Computed values

Q: What does r2SCAN ΔSCF on r2SCAN+rVV10 geometries give for a C atom (bonded to H, 2 C and Sc; C-C 1.42 Å, C-Sc 2.46 Å; one of 8 alike) of intact adsorbed Sc(MeCp)3 on α-cristobalite SiO2(101) with 4.9 single silanols per nm² (coverage 0.61 per nm²) (remark: not checked against measurements; partly dissociated, with a bond stretched by over 18%)?
A: The core-level C 1s binding-energy shift (relative to C bonded to H, 2 C and Sc in gaseous Sc(MeCp)3, a mean over 8 such atoms) is -0.16 eV, the initial-state part of the C 1s shift (relative to C bonded to H, 2 C and Sc in gaseous Sc(MeCp)3, a mean over 8 such atoms) is 0.28 eV and the final-state (screening) part of the C 1s shift (relative to C bonded to H, 2 C and Sc in gaseous Sc(MeCp)3, a mean over 8 such atoms) is -0.44 eV.

Task: estimate the PBEsol ΔSCF on r2SCAN+rVV10 geometries result for a C atom (in C5H7O2, which has no bond to the surface; bonded to O and 2 C; one of 2 alike) of reacted acetylacetone (enol) (split into C5H7O2 (with no bond to the surface) and H (on N)) on β-Si3N4 (10-10) facet functionalized with NH2 at 4.5/nm² and NH at 4.5/nm² (surface coverage 0.76 nm⁻²) (remark: not checked against measurements; other products may be lower).
Answer: core-electron binding-energy shift of C 1s relative to C bonded to O and 2 C in Hacac vapour, C–O 1.25 Å, C–C 1.43 to 1.50 Å -2.09 eV

Task: estimate the RPBE ΔSCF on r2SCAN+rVV10 geometries result for a C atom (bonded to H and 2 C) of intact adsorbed NiCp2 on clean RuAl(110) (surface coverage 1.00 nm⁻²) (remark: not checked against measurements; partly dissociated, with a bond stretched by over 18%).
Answer: work-function-corrected C 1s binding energy shift vs. C with 4 bonded H neighbours in CH4 vapour (Φ of the adsorbate-free surface added) -2.73 eV

Task: estimate the HSE06 ΔSCF on r2SCAN+rVV10 geometries result for a C atom (bonded to 3 H and Al, and to Ti of the surface) of intact adsorbed AlMe3 on bare (101) surface of anatase TiO2 (surface coverage 0.86 nm⁻²) (remark: not checked against measurements).
Answer: C 1s binding energy shift relative to C bonded to 3 H and Al in gas-phase trimethylaluminum -0.78 eV